DFT results

BSG oxide with a 4:15 B-to-Si atomic ratio (simulation cell Si30B8O72), reaction B-O + H2O → B-OH + H-O of one molecule with one B-O bond, 3-bond average, typical sites by r2SCAN+rVV10 (remark: barely checked against measurements; the glass is a bond-switching model; probably about 0.2 eV too low, to judge by coupled cluster on molecules) => relative TS energy ΔE_TS (w.r.t. the gas-phase reactant and guest-free glass) 0.67 eV, activation barrier ΔE‡ referenced to the molecule's most stable precursor state at the bond 1.19 eV
model SiOCH: methylated a-SiO2, 2.8 Si-CH3 nm⁻², 1.4 OH nm⁻², reaction O-[C3H9Si]* + Ru(EtCp)(dmpd) → O-Ru(EtCp)* + [C3H9Si]dmpd (Ru(EtCp)(dmpd) = (2,4-dimethylpentadienyl)(ethylcyclopentadienyl)ruthenium) at a full inhibitor layer of (dimethylamino)trimethylsilane (bound by SiMe3(NMe2) + H* → SiC3H9* + C2H7N; 0.7 per nm²), 1.45 nm² supercell by HSE06-D3(BJ)//r2SCAN+rVV10 (remark: not checked against measurements; one patch of a glass that a learned potential made; the slab may have a lower form) => apparent activation energy relative to the separated reactants 2.68 eV, E_a from the adsorbed state 3.46 eV, ΔE_rxn (separated reactants → adsorbed products) 1.33 eV, ΔE_r for non-interacting reactants going to non-interacting products 2.85 eV